- chalcopyrite silver aluminum diselenide(101) slab, top layer Ag, then Se, from the bulk band edges: DFT-r2SCAN CBM depth below vacuum 4.0 eV
- BaSF(111) slab (C2/m), top layer SF, then 2 Ba, from the bulk band edges: DFT-r2SCAN CBM depth below vacuum 1.7 eV
- CrTaF₆(001) slab (I4/mmm), top layer F, then CrTaF₄, from the bulk band edges: DFT-r2SCAN CBM depth below vacuum 3.7 eV
- W₃Se₂S₄(0001) slab (P3m1), top layer Se, then W, Se and S, from the bulk band edges: r2SCAN+rVV10 CBM depth below vacuum 4.2 eV
- ordered Sn₀.₂₅Ge₀.₇₅Te(100) slab (Pmn2₁), top layer Ge₂Te₂, then SnGeTe₂, from the bulk band edges: DFT-HSE06 CBM depth below vacuum 3.8 eV
- Y₇ScO₁₂(110) slab (C2/c), top layer YO₂, then Sc₂O₂, from the bulk band edges: DFT-HSE06 CBM depth below vacuum 0.8 eV
- Ba3TiO5 (I4/mcm), (101) surface, ending in half a plane of O over O and Ba, from the bulk band edges: DFT-HSE06 CBM depth below vacuum 0.8 eV
- merwinite (tricalcium magnesium disilicate), (001) face, top layer O (out of CaO₂), then CaO (out of CaO₂), Si, SiO₂, Ca, CaO₃, O, Mg, Mg, O, CaO₃, Ca, SiO₂, Si, CaO₂, CaO₂ and Si, from the bulk band edges: DFT-HSE06 CBM depth below vacuum 0.2 eV
- Rb₃Nb₂Br₉(0001) slab (P6₃/mmc), top layer Rb, then 3 Br, from the bulk band edges: r2SCAN+rVV10 CBM depth below vacuum 3.8 eV
- Ba₅CaTe₆(010) slab (C2/m), top layer 2 Ba, then 2 Te, from the bulk band edges: r2SCAN+rVV10 CBM depth below vacuum 2.5 eV
- YNb₃S₆(101̄1) slab (P6₃/mcm), top layer S, then S, Nb and S, from the bulk band edges: DFT-HSE06 CBM depth below vacuum 4.0 eV
- K3Zn2F7 (I4/mmm), (101) surface, ending in half a plane of F over ZnF, F and K, from the bulk band edges: DFT-r2SCAN CBM depth below vacuum 1.7 eV
- PtSnO₄(110) slab (I4₁md), top layer 2 O, then PtSn, from the bulk band edges: DFT-HSE06 CBM depth below vacuum 5.4 eV
- V3AsTe3 (P63/m), (11-20) surface, ending in Te over Te, VTe and V, from the bulk band edges: DFT-HSE06 CBM depth below vacuum 5.2 eV
- BiCrO₄F(201̄) slab (C2/m), top layer O, then Bi, from the bulk band edges: DFT-r2SCAN CBM depth below vacuum 4.7 eV
- Sc₂O₂Te(001) slab (I4/mmm), top layer a half layer of Te, then Sc, from the bulk band edges: DFT-HSE06 CBM depth below vacuum 5.4 eV
- KSi2P3 (C2/c), (11-1) surface, ending in 2 P over Si and 2 P, from the bulk band edges: DFT-HSE06 CBM depth below vacuum 3.3 eV
- C11H10Cl2CuIN2S2 (P-1), (100) surface, ending in Cl over H, from the bulk band edges: DFT-HSE06 CBM depth below vacuum 2.7 eV
- ordered Mg₀.₇₅Zn₀.₂₅O(310) slab (Pm3̄m), top layer MgZnO₂, then Mg₂O₂, from the bulk band edges: DFT-r2SCAN CBM depth below vacuum 1.8 eV
- PbZrO3 (I4/mcm), (001) surface, ending in PbO over ZrO2, from the bulk band edges: DFT-HSE06 CBM depth below vacuum 2.9 eV
- melilite-type Y₂Be₂GeO₇(100) slab, top layer O, then Y, from the bulk band edges: DFT-r2SCAN CBM depth below vacuum 1.1 eV
- wurtzite beryllium telluride(112̄0) slab, top layer BeTe, then BeTe, from the bulk band edges: DFT-HSE06 CBM depth below vacuum 2.6 eV
- Cu₂ZrTe₂S(100) slab (C2/m), top layer Cu, then TeS, from the bulk band edges: DFT-HSE06 CBM depth below vacuum 4.0 eV
- InGa₂N₃(100) slab (Cmc2₁), top layer N, then Ga, from the bulk band edges: DFT-r2SCAN CBM depth below vacuum 4.8 eV
- Ba₃Bi₂(PO₄)₄(110) slab (C2/c), top layer O (out of 3 O), then 2 O (out of 3 O) and Ba, from the bulk band edges: DFT-r2SCAN CBM depth below vacuum 1.9 eV
- Ba3CaSi2 (Ibam), (110) surface, ending in half a plane of Ba over Ba, from the bulk band edges: DFT-HSE06 CBM depth below vacuum 1.7 eV
- Cu₂ZnSiTe₂S₂(110) slab (C2), top layer a half layer of Zn, then S, from the bulk band edges: DFT-r2SCAN CBM depth below vacuum 4.3 eV
- La₁₅GdO₂₄(001) slab (C2), top layer La₃GdO₆, then LaO₂, from the bulk band edges: DFT-r2SCAN CBM depth below vacuum 0.6 eV
- magnesium dibromide (MgBr₂) (P3̄m1), (0001) face, top layer Br, then Mg, from the bulk band edges: r2SCAN+rVV10 CBM depth below vacuum 2.4 eV
- hexagonal elpasolite Cs₂NaAlF₆(101̄1) slab, top layer 2.5 F (out of 3 F), then Cs, from the bulk band edges: DFT-HSE06 CBM depth below vacuum -0.4 eV
- BaSrCuO₃(001) slab (C2/m), top layer Ba, then O, from the bulk band edges: DFT-HSE06 (remark: The ionisation energy lies outside the usual range, so it may be wrong) CBM depth below vacuum -0.2 eV
- Ba4Ga4SnSe12 (P-421c), (001) surface, ending in 2 Se over 2 Se, from the bulk band edges: r2SCAN+rVV10 CBM depth below vacuum 4.0 eV